Hf4CoNi3Si4 (space group Pmm2), on the lattice of V4CoNi3Si4 / HISS / N(E) within ~0.4 eV of EF 0.224 states/eV per atom
Zr₅NbC₅ (space group #12) / optB88-vdW / N(E) within ~0.4 eV of EF 0.343 states/eV per atom